Simulation summary

Task: estimate the r²SCAN result for B2 ScRu (Pm-3m).
Answer: highest zone-centre vibration of the computed cell 262.7 cm⁻¹, Poisson's ratio (Hill average) 0.332, longitudinal speed of sound in a polycrystal 5.552 km/s, transverse speed of sound in a polycrystal 2.784 km/s and elastic Debye temperature 366.1 K

Q: What does MS-B86bl give for orthorhombic CaPtPb<sub>2</sub>O<sub>6</sub> (Cmmm) (+4.5% uniaxial strain along [100]) (remark: doubtful: the average over energy may be far from the value at the Fermi level itself, and can even change the other way)?
A: The density of states within about 0.2 eV of the Fermi level is 0.283 states/eV per atom.

Q: What does LDA give for cubic Hf<sub>2</sub>LiGa (Fm-3m)?
A: The density of states within about 0.2 eV of the Fermi level is 0.458 states/eV per atom and the mean Fermi velocity is 3.494 10⁵ m/s.

Q: What does HISS+SOC give for HfCu4Ga (F-43m)?
A: The density of states within about 0.2 eV of the Fermi level is 0.413 states/eV per atom, the elastic constant C11 is 120.0 GPa, the elastic constant C12 is 145.0 GPa and the elastic constant C44 is 68.18 GPa.

Task: estimate the r²SCAN+D3(BJ) result for trigonal W<sub>2</sub>Mo<sub>2</sub>S<sub>7</sub>Se (P3m1) (-1.5% biaxial strain in the (0001) plane).
Answer: lattice constant a 3.135 Å, lattice constant c 25.08 Å, density 6.712 g/cm³, mean distance to the nearest neighbour 2.403 Å, shortest distance from Mo to its first shell of neighbours 2.385 Å and longest distance from Mo to its first shell of neighbours 2.501 Å

Task: estimate the r²SCAN result for orthorhombic Mg<sub>2</sub>Cd<sub>3</sub>Se<sub>2</sub>Te<sub>3</sub> (Imm2) (at 2 GPa).
Answer: volume 30.5 Å³ per atom

Q: What does SevenNet-0 (machine-learned potential) give for Sc3Ni6ZnIn2 (Immm)?
A: The volume is 14.9 Å³ per atom.

Q: What does HSE06 give for tetragonal Mg<sub>4</sub>Co (I4/m)?
A: The density of states within about 0.2 eV of the Fermi level is 0.224 states/eV per atom.